When trigonal AgBr6NaPt (space group P312, No. 149) is calculated with TASK, the mean electron effective mass is 2.31 electron masses.
When tetragonal C2CuNa (space group P4/mmm, No. 123) is calculated with DFT-PBEsol, the mean electron effective mass is 0.34 electron masses.
When monoclinic Cd3MgSSeTe2 (space group Pm, No. 6) is calculated with DFT (LDA) (remark: doubtful: the gap is so narrow that the bands may be inverted), the mean electron effective mass is 0.07 electron masses.
When monoclinic Br2CsIn (space group C2/c, No. 15) is calculated with DFT (LDA) (remark: doubtful: it relaxed to a cell whose proportions differ from the given one's by over 8%), the mean electron effective mass is 0.51 electron masses.
We ran MVS on trigonal LiSeTeY (space group P3m1, No. 156) and found that its mean electron effective mass is 0.91 electron masses.
We ran DFT-HSE06 on trigonal As2Ga3In3P4 (space group P3m1, No. 156) and found that its mean electron effective mass is 0.20 electron masses.
When tetragonal K5ORbTe2 (space group I4mm, No. 107) is calculated with DFT-PBEsol, the mean electron effective mass is 0.27 electron masses.
We ran DFT-r2SCAN on tetragonal Ba3BeN2Se (space group P4/mmm, No. 123) and found that its mean electron effective mass is 0.43 electron masses.
We ran DFT-HSE06 on trigonal HgSeSn (space group P3m1, No. 156) and found that its mean electron effective mass is 0.22 electron masses.
When rhombohedral Ag2Cl6PbSn (space group R3, No. 146) is calculated with N12-SX, the mean electron effective mass is 0.84 electron masses.
When trigonal Cu2LaLuO4 (space group P-3m1, No. 164) is calculated with DFT-PBEsol, the mean electron effective mass is 0.77 electron masses.
When trigonal AlAs2Ga2P (space group P3m1, No. 156) is calculated with DFT-HSE06 (remark: doubtful), the mean electron effective mass is 0.35 electron masses.